DFT results

Within DFT-r2SCAN, SrZnSi2O6 (R-3) (remark: doubtful) is found to have a reciprocal of the direction-averaged inverse hole effective mass of 1.984 mₑ.
Within rVV10, C10H12N4O5S (P1, no. 1) (remark: doubtful) is found to have a reciprocal of the direction-averaged inverse hole effective mass of 5.178 mₑ.
Within rVV10, C6Br4O6Ru2 (C2/m, no. 12) (+3.6% [100]/[010] shear strain) (remark: doubtful) is found to have a reciprocal of the direction-averaged inverse hole effective mass of 5.486 mₑ.
SiH8 (I-4m2, no. 119) was studied in DFT (LDA), where its reciprocal of the direction-averaged inverse hole effective mass equals 1.299 mₑ.
Within rev-vdW-DF2, ordered Mo0.75W0.25Te2 (Imm2, no. 44) (uniaxially strained by -2.4% along [100]) (remark: doubtful) is found to have a reciprocal of the direction-averaged inverse hole effective mass of 0.663 mₑ.
Sr2HFBr2 (P-4m2, no. 115) was studied in DFT-PBEsol (remark: doubtful), where its reciprocal of the direction-averaged inverse hole effective mass equals 1.378 mₑ.
Within DFT-r2SCAN, Sc4In3N7 (I4/mmm) (I4/mmm order with 57% unlike pairs) is found to have a reciprocal of the direction-averaged inverse hole effective mass of 0.556 mₑ and a total energy with respect to the I4mm-ordered phase of 16.29 meV/atom.
Within rSCAN, SnZrO3 (P4mm) (-1% uniaxial strain along [110]) is found to have a reciprocal of the direction-averaged inverse hole effective mass of 0.531 mₑ.
CuInSnTe4 (I-4) was studied in DFT-r2SCAN, where its reciprocal of the direction-averaged inverse hole effective mass equals 0.190 mₑ.
Within GAM, KIrO2 (P-3m1) is found to have a reciprocal of the direction-averaged inverse hole effective mass of 2.228 mₑ, a shear modulus (VRH average) of 47.02 GPa, an E_VRH of 122.2 GPa, an elastic stiffness coefficient c11 of 220.8 GPa and an elastic stiffness coefficient c12 of 72.02 GPa.
thortveitite-type lutetium pyrosilicate (under 3 GPa pressure) was studied in DFT-PBEsol, where its reciprocal of the direction-averaged inverse hole effective mass equals 2.628 mₑ.
Within rev-vdW-DF2, α-nitrogen (Pa-3, no. 205) (remark: doubtful: the pseudopotential, basis or grid may have caused an error) is found to have a reciprocal of the direction-averaged inverse hole effective mass of 7.375 mₑ.
Cd2GeS4 (I-42m, no. 121) was studied in DFT-PBEsol, where its reciprocal of the direction-averaged inverse hole effective mass equals 0.841 mₑ, its shear modulus (VRH average) equals 14.57 GPa, its E_VRH equals 38.11 GPa, its elastic stiffness coefficient c11 equals 47.12 GPa and its elastic stiffness coefficient c12 equals 21.22 GPa.
Within DFT (LDA), AgLi2IrH6 (P-3m1) is found to have a reciprocal of the direction-averaged inverse hole effective mass of 0.562 mₑ, an elastic stiffness coefficient c11 of 71.92 GPa, an elastic stiffness coefficient c12 of 14.69 GPa, an elastic stiffness coefficient c13 of 2.64 GPa and an elastic stiffness coefficient c33 of 232.5 GPa.
Within DFT-r2SCAN, Lu3Cu3SeS5 (P31m, no. 157) (+4.5% [1-100]/[11-20] shear strain) is found to have a reciprocal of the direction-averaged inverse hole effective mass of 0.507 mₑ, an E_strained − E_unstrained of 5.895 meV/atom and a σ_shear of 2.113 GPa.
In2PbS5 (P1, no. 1) (lattice fixed to that of In2SnS5) was studied in AM05, where its reciprocal of the direction-averaged inverse hole effective mass equals 0.707 mₑ.
ordered Rb1.5KLi0.5As (R-3m, no. 166) (lattice fixed to that of Rb3K2LiSb2) was studied in TASK (remark: doubtful), where its reciprocal of the direction-averaged inverse hole effective mass equals 4.491 mₑ.
Within GLLB-SC, Rb2GeClBr5 (I4mm, no. 107) (remark: doubtful) is found to have a reciprocal of the direction-averaged inverse hole effective mass of 1.411 mₑ.
SiN2 (Pa-3) (-2.4% biaxial strain in the (001) plane) was studied in DFT (LDA), where its reciprocal of the direction-averaged inverse hole effective mass equals 0.727 mₑ.
Within DFT (LDA), CsSrCO3F (P-6m2, no. 187) (remark: doubtful) is found to have a reciprocal of the direction-averaged inverse hole effective mass of 2.041 mₑ.
Within r2SCAN+D4, krypton (Kr) (Fm-3m, no. 225) (remark: doubtful) is found to have a reciprocal of the direction-averaged inverse hole effective mass of 2.111 mₑ.
Within mBJ, Tl2TeO2F4 (I4/m) is found to have a reciprocal of the direction-averaged inverse hole effective mass of 1.321 mₑ.
Within DFT-r2SCAN, Cs2PbZn2S4 (C2/m, no. 12) is found to have a reciprocal of the direction-averaged inverse hole effective mass of 1.184 mₑ.
InAl6Sb7 (R3, no. 146) was studied in DFT-PBEsol, where its reciprocal of the direction-averaged inverse hole effective mass equals 0.155 mₑ.